{"compound": "Pd4CuAgSn2", "space_group": "#129", "system": "P = 16 GPa", "method": "WC", "theoretical energy band gap [eV]": 0.00}
{"compound": "AuInGeSe2S2", "space_group": "C2", "system": "-0.8% uniaxial strain along [100]", "method": "PBEsol0", "theoretical energy band gap [eV]": 2.29}
{"compound": "Ru3GaC", "space_group": "#221", "method": "HSE06", "theoretical energy band gap [eV]": 0.00}
{"compound": "MgZn2Te3", "space_group": "Cm", "method": "HSE06", "theoretical energy band gap [eV]": 2.26}
{"compound": "Zr3InN", "space_group": "Pm-3m", "system": "-2% uniaxial strain along [001]", "method": "HSE06", "theoretical energy band gap [eV]": 0.00}
{"compound": "BaSrMgS2I2", "space_group": "#65", "method": "HSE06", "theoretical energy band gap [eV]": 3.24}
{"compound": "WNiCoCu", "space_group": "#216", "method": "r2SCAN", "theoretical energy band gap [eV]": 0.00}
{"compound": "Ta2Mn", "space_group": "#139", "method": "HSE06", "theoretical energy band gap [eV]": 0.00}
{"compound": "Pd9SnPb2", "space_group": "#164", "method": "mBEEF", "theoretical energy band gap [eV]": 0.00}
{"compound": "Ga6AsSb5", "space_group": "#25", "method": "M08-SO", "remark": "doubtful: the run may have ended in a false, metastable or unconverged electronic or spin state", "theoretical energy band gap [eV]": 0.88}
{"compound": "C4F6", "space_group": "R-3m", "method": "HSE06+D3", "theoretical energy band gap [eV]": 7.71}
{"compound": "Al4InGaP4As2", "space_group": "#8", "system": "[001] axis strained by +4.5%, remaining dimensions unchanged", "method": "r2SCAN", "theoretical energy band gap [eV]": 1.66}